r2SCAN+rVV10 run on otherwise hydrogen-covered silicon (001)-(2×1) surface, reaction Si3H8(g) → Si2H5* + SiH3* (dissociative adsorption) at neighbouring atoms of two dimers in one row (bare Si and bare Si), 2.36 nm² cell finished: Si-Si distance at the transition state (a bond that the reaction forms, shorter of two) = 2.89 Å, Si-Si distance at the transition state (a bond that the reaction forms, longer of two) = 3.06 Å, TS bond length of the Si–Si bond that is cleaved = 2.36 Å, lower bound on the magnitude of the imaginary frequency at the transition state = 163 cm-1